PET-MAD-S 1.6 (machine-learned potential) run on ordered Mg0.25Zn0.75S (P-43m), (111) plane strained biaxially by -1.5%, remaining dimensions unchanged finished: energy relative to the unstrained cell = 4.870 meV/atom, mean in-plane stress, positive in tension = -2.663 GPa
LDA run on HfZrSi2O8 (I-4m2), -3% biaxial strain in the (001) plane finished: theoretical smallest direct gap = 5.447 eV